DFT results

compound, space group, case, functional, direction-averaged surface stress (tensile positive) [N/m]
tetragonal AgHg2GaSe4(001) surface, I-42m, "top layer half a plane of Hg, then 2 Se", r2SCAN+rVV10, 0.4
Ru6ZnSi5, Immm, "(011) surface, ending in half a plane of Zn over Ru", r2SCAN, 2.4
Pd5SnAs, P4/mmm, "(112) surface, ending in 2 Pd over PdSnAs", r2SCAN, 2.2
Ca2Ir2Ge, C2/c, "(001) surface, ending in half a plane of Ge over Ca", r2SCAN, 1.9
orthorhombic Co6GaAl5(001) surface, Cmmm, "top layer half a plane of GaAl2, then 3 Co", r2SCAN, 3.0
monoclinic Ca2MnVO6(12-1) surface, P21/m, "top layer 2 O, then O", r2SCAN+U, 0.3
rhombohedral Ba3(AsO4)2(0001) surface, R-3m, "top layer Ba, then 3 O", r2SCAN, 0.4
γ-MoNi3(001) surface, -, "top layer 2 Ni, then MoNi", r2SCAN, 2.0
tetragonal Zr2Sb(001) surface, I4/mmm, "top layer Zr, then Sb", r2SCAN, -2.4
monoclinic NiPdSi2(011) surface, P21/m, "top layer 2 Si, then NiPd", r2SCAN, -0.4
cubic RbY3F10(111) surface, Fm-3m, "top layer 3 F, then 3 F and RbY3", r2SCAN, 1.9
orthorhombic ZrNbP(100) surface, Pnma, "top layer P, then Nb", r2SCAN, 2.2
tetragonal LaIr2B2C(112) surface, I4/mmm, "top layer B, then LaIr2C", r2SCAN, 2.0
hexagonal PrAgPb(10-10) surface, P63mc, "top layer AgPb, then 2 Pr", r2SCAN, 0.8
IrSb2, P21/c, "(001) surface, ending in Sb over Sb and Ir", r2SCAN, -0.5
V3Mn2Ru, P4/mmm, "(103) surface, ending in V3Mn2Ru over V3Mn2Ru", r2SCAN, 0.4
trigonal YAl2Ge2(10-12) surface, P-3m1, "top layer Ge, then Al", r2SCAN, 3.2
Ba8PdO2, C2/m, "(010) surface, ending in 2 Ba over Ba4PdO2", r2SCAN+rVV10, 0.3
cubic Rb2SiF6(111) surface, Fm-3m, "top layer Rb, then 3 F", r2SCAN, 0.3
HgZn3Se4, Pmn21, "(010) surface, ending in Zn2Se2 over Se", r2SCAN+rVV10, 0.3
tetragonal GdCuAs2(001) surface, P4/nmm, "top layer half a plane of As, then Gd", r2SCAN, -0.2
orthorhombic ScSn3(110) surface, Cmcm, "top layer Sn, then Sn, Sn and Sc", r2SCAN, 0.9
monoclinic Ca3Al2As4(110) surface, C2/c, "top layer As, then Al", r2SCAN, 0.8
monoclinic C12H8Cl2FeN4(001) surface, P21/c, "top layer half a plane of H, then half a plane of H, C, CH, C, Cl, N, H, N, C, C, FeC2, C, C, N, H, N, Cl, C, CH, C, 2 H, 2 H and C", r2SCAN+rVV10, 0.0
monoclinic Mn5O8(100) surface, C2/m, "top layer Mn, then 4 O", r2SCAN+U, -2.0
tetragonal Ho2Au2Sn(001) surface, P42/mnm, "top layer half a plane of Sn, then Au", r2SCAN, 0.7
Ag2SeO4, Fddd, "(010) surface, ending in 2 O over Ag", r2SCAN, 1.2
hexagonal Ba2Zn2Bi2O(10-11) surface, P63/mmc, "top layer half a plane of Ba, then Bi", r2SCAN+rVV10, 0.6
C15 YPt2(111) surface, -, "top layer half a plane of Pt, then Y", r2SCAN, 1.8
tetragonal NdFe4Al8(110) surface, I4/mmm, "top layer half a plane of NdFe2, then 2 Al", r2SCAN, 0.7
tetragonal NiPt3(112) surface, I4/mmm, "top layer NiPt3, then NiPt3", r2SCAN, 3.5
tetragonal TiCuGe2(112) surface, P4/nmm, "top layer Ge, then Ti2Cu2Ge2", r2SCAN, 2.4